[r2SCAN] Mn2NF (Pna21): magnetic moment per atom = 0.0 Bohr magnetons per atom
[r2SCAN] PdPt₂Au (No. 59): magnetic moment per atom = 0.0 Bohr magnetons per atom
[r2SCAN+rVV10] Sc₂Au₃P₄ (No. 8): magnetic moment per atom = 0.0 Bohr magnetons per atom
[r2SCAN] GeS₂ (germanium disulfide) (No. 122): magnetic moment per atom = 0.0 Bohr magnetons per atom
[r2SCAN] Ba4MnFeHfTaO11F (P42/mmc): magnetic moment per atom = 0.0 Bohr magnetons per atom
[r2SCAN] Sr₆Ge (No. 11): magnetic moment per atom = 0.0 Bohr magnetons per atom
[r2SCAN] CaTiC (No. 129): magnetic moment per atom = 0.0 Bohr magnetons per atom
[r2SCAN] ZrIrSb (No. 216): magnetic moment per atom = 0.0 Bohr magnetons per atom
[r2SCAN] Ba₂MnTaO₆ (No. 131): magnetic moment per atom = 0.4 Bohr magnetons per atom
[r2SCAN] La₂V₂Ge₃ (No. 6): magnetic moment per atom = 0.0 Bohr magnetons per atom
[r2SCAN] Mo₂SiO₆ (No. 4): magnetic moment per atom = 0.0 Bohr magnetons per atom
[r2SCAN] ZrNbMoN5 (P21/c): magnetic moment per atom = 0.0 Bohr magnetons per atom
[r2SCAN] FeGa2Sn (P4/nmm): magnetic moment per atom = 0.7 Bohr magnetons per atom
[r2SCAN+rVV10] Rh2OS2 (R-3m): magnetic moment per atom = 0.0 Bohr magnetons per atom
[r2SCAN] Ti2FeNi (Fm-3m): magnetic moment per atom = 0.3 Bohr magnetons per atom
[r2SCAN0] Li₂BeCl₄ (No. 164): magnetic moment per atom = 0.0 Bohr magnetons per atom